DFT results

PBEsol on HSE06 geometries run on monoclinic hafnium dioxide (space group P2₁/c, No. 14), Ta on the Hf site complexed with Lu on the Hf site, q = +1, S = 1/2, approximately C1 symmetry finished: total spin population on the Hf atoms = -0.04 electrons, total spin population on the Lu atoms = 0.01 electrons, total spin population on the O atoms = 1.04 electrons, total spin population on the Ta atoms = 0.00 electrons
HISS run on Si dangling bond (backed by three Si) with Sb in place of the Si near the interface of SiO2 on Si0.75Ge0.25(001) strained to Si, 0.8 angstroms inside the Si₀.₇₅Ge₀.₂₅ from interface 2 (remark: one site in one model; shallow levels aren't counted) finished: stable charge state across the Si₀.₇₅Ge₀.₂₅ band gap = 0.00 e
r2SCAN run on titanium disilicide (space group Cmcm, No. 63), In hopping between interstitial positions, axes a < c < b finished: μ(In) in the lowest-energy state = 0 Bohr magnetons, relaxation volume in the lowest-energy state = 30.3 Å^3, shortest In-Si distance in the lowest-energy state = 2.55 angstrom, shortest In-Ti distance in the lowest-energy state = 2.75 angstrom
r2SCAN+rVV10//rev-vdW-DF2 run on the reaction Ir(Me-amd)(CO)* → Ir(Me-amd)* + CO* on Si-terminated IrSi(011) (axes b < a < c) precovered with 15.3 Si per nm², 1.57 nm² cell, Me-amd: N,N'-dimethylacetamidinate (remark: this method puts whole depositions too far uphill; the surface itself rearranges; the layer rearranges into a higher form than its reference, and a lower one may exist; the layer is metastable) finished: reaction energy for separately adsorbed reactants and products = -0.28 eV
r2SCAN+rVV10 run on tetragonal HfO₂:Ga,V (P42/nmc, 9.38% Ga and 9.38% V relative to all cations), fully relaxed, single Hf₂₆Ga₃V₃O₆₄ SQS (remark: the tetragonal cell is distorted, and is tetragonal only on average) finished: mass density = 9.461 g/cc, effective polar optical phonon frequency = 265 cm^-1
TASK run on substitutional B on the Ge site with added H near the GeO₂/Ge(001) interface, 3.6 Å on the germanium side of interface no. 1 (remark: one site in one model; the same calculation in HSE06 missed its lab check) finished: (0/-1) charge transition level above the Ge VBM = 0.39 eV, (-1/-2) charge transition level above the Ge VBM = 0.58 eV
ωB97M-V//ωB97X-D3(BJ) run on gas-phase abstraction Rh(MeCp)(chd) + OH → Rh(cyclo[CH2CHCHCHCHCH])(MeCp) + H2O, chd: 1,3-cyclohexadiene (remark: this method missed its lab check on transition metals' reaction enthalpies) finished: enthalpy of reaction at 298 K = -151.4 kJ/mol, free enthalpy of reaction ΔrG at 100 °C and 1 bar = -158.7 kJ/mol, free enthalpy of reaction ΔrG at 200 °C and 1 bar = -160.6 kJ/mol, free enthalpy of reaction ΔrG at 300 °C and 1 bar = -162.5 kJ/mol, free enthalpy of reaction ΔrG at 400 °C and 1 bar = -164.3 kJ/mol
r2SCAN run on alpha-quartz SiO2 (space group P3221), Ga on Si's site next to interstitial Cu, charge 0 finished: QTAIM charge of a single Si atom 4.1 Å away from the defect centre = 3.25 e
HSE06 (relaxed in HSE06) run on interstitial oxygen in amorphous indium gallium zinc oxide (In:Ga:Zn = 5:1:6) (remark: a learned potential made the glass; not checked against measurements; it may sooner change its charge at most sites; a lower hop is often missed) finished: standard deviation over sites of the lowest single-hop barrier (charge 0, the O-O bond passes to another pair of O) = 0.34 eV
HSE06 run on interstitial-type O defect near the boundary of non-crystalline HfO₂ on non-crystalline InGa₃Zn₂O₈, 6.3 Å into the amorphous InGa3Zn2O8 from interface 1, bonded to 1 Ga + 1 O at charge +1, bonded to 1 Ga + 1 In + 2 Zn at charge -2 (remark: one site in one model; this method missed its lab check) finished: isotropic 17O hyperfine splitting constant of the atom bearing the most spin density, in the +1 charge state = -51.9 MHz
PBEsol run on bare Ru(0001) surface, band of the C-C stretch of CH3 bonded to C (the 3rd highest in wavenumber of 4 such; one mode per cell) at the reacting site after the step SiH3(NiPr2) → SiH3* + NiPr2*, computational cell 1.0 nm² in area (remark: the product may have lower forms) finished: mean length of the bonds involved in the stretch = 1.524 angstrom
LAK on r2SCAN geometries run on AlN (P63mc) with S on 2.78% of the N sites (1.3×10²¹ cm⁻³), periodic array of neutral dopants, at the undoped r2SCAN lattice, site symmetry m, no spin-orbit coupling (remark: not checked against measurements) finished: doping-induced valence band edge shift (aligned at the host cores) = -0.038 eV, VBM spectral weight = 98 %, S character of the VBM = 2.6 %, valence band edge spin splitting (minority minus majority) = 0.013 eV, energy shift of the bottom of the conduction band on doping, with the cores of the host atoms lined up = 0.024 eV, Bloch spectral weight of the CB edge = 77 %